DFT results

| Formula | Symmetry | System | Theory | Result |
|---|---|---|---|---|
| In$_{6}$YLa | P$\bar{6}$m2, hexagonal | - | DFT (r2SCAN) | mean density of states in a window of roughly ±0.4 eV centred on E$_{F}$ 0.366 states/eV per atom |
| Sr3Ga3Ge2TaO14 | P321 | Si substituting for Ga, 1 in 6 | MACE-MPA-0+D3(BJ) (machine-learned potential) | substitutional energy -2.20 eV |